Computed values

## CaIn2SnO6 [R-3]
DFT (PBEsol) results
elastic stiffness constant C33: 110.3 GPa
elastic stiffness constant C44: 36.66 GPa
Voigt-Reuss-Hill Poisson ratio ν_VRH: 0.266
longitudinal wave velocity of the polycrystalline aggregate: 5.504 km/s
transverse sound velocity v_t of the polycrystalline aggregate: 3.107 km/s
Debye temperature (elastic): 423.3 K